Calculated properties

We ran r²SCAN on interstitial Ar in Ni3Si (Pm-3m) (Ar takes a site of Si and pushes that atom out, under 1 bar of Ar, if no compound forms) (remark: not checked against measurements; the lowest interstitial has a host atom off its site, which may take a high barrier to reach; in the undisturbed crystal it would dissolve less, bind to vacancies more strongly and perhaps move faster; the small cell strains the interstitial, raising its energy) and found that its log10 of the solubility in Ar atoms per host atom (100 °C) is -165.6, its log10 of the solubility in Ar atoms per host atom (400 °C) is -94.2 and its log10 of the solubility in Ar atoms per host atom (800 °C) is -61.1.